crystal & space group & method & sizes of spin moments (with spin-orbit coupling, Ni) [μB] & sizes of spin moments (with spin-orbit coupling, Pt) [μB] & net spin moment (with spin-orbit coupling) [μB per formula unit] \\
\hline
Ni2Pt6Ga & C2/m & r2SCAN & 0.97 & 0.14 & 2.60 \\